formula & system & method & remark & d_min(H_molecule–N_surface) [Å] & Bader charge of the adsorbate [e] \\
\hline
a-Si3N4 with 4.3 NH2/nm² and 4.3 NH/nm² & pyrrole adsorbed, 1.16 nm² supercell & r2SCAN+rVV10 & one patch of a glass that a learned potential made; the slab has a lower form & 2.07 & -0.03 \\